{"formula": "SiO2(101) (α-cristobalite, 4.9 single silanols/nm²)", "case": "band of the symmetric C-H stretch of CH3 bonded to N (2 modes per cell) at the reacting site after the step O-Hf(C5H5)(NMe2)2* → O-HfH(C5H5)(NMe2)* + MeN=CH2 (earlier: HfCp(NMe2)3 binds at O-H and loses NMe2 as HNMe2), cell area 1.6 nm²", "xc": "PBEsol", "remark": "not checked against measurements; the product may have lower forms", "infrared intensity (per cell, field normal to the surface) [km/mol]": 34}
{"formula": "clean, 2×1-reconstructed (001) face of silicon", "case": "band of the symmetric Si-Cl stretch of Cl bonded to Si (mixed with the motion of the slab's own bonds; Si-Si stretch of Si bonded to two Cl and two Si; one mode per cell) at the reacting site after the step SiCl2(g) → SiCl2* (at the two atoms of one dimer (bare Si and bare Si)), cell area 2.4 nm²", "xc": "rev-vdW-DF2", "remark": "not checked against measurements; the product may have lower forms; less sure, as it couples to atoms that were held", "infrared intensity (per cell, field normal to the surface) [km/mol]": 14}